- Sb2Te3 (R-3m), two-dimensional (2D) nanosheet, 1 ML: HSE06+D3(BJ) calculated bandgap 1.02 eV; vs expt.: bulk Sb2Te3 (rhombohedral, R-3m): band gap 0.3 eV
- (001)-oriented alpha-cristobalite SiO2 surface (P4_12_12), thickness t = 8.9 Å: revPBE (remark: doubtful: it includes the strain energy of another functional's geometry) surface energy 1.88 J/m2; vs expt.: SiO2 (phase not stated): mean surface energy 0.287 J/m²
- SrPbTi2O6 (Fm-3m): SevenNet-0 (machine-learned potential) V/N 12.4 Å³ per atom
- SnGeSeTe (R3m), (11-20) surface, 6.3 Å film: PBE EA 4.17 eV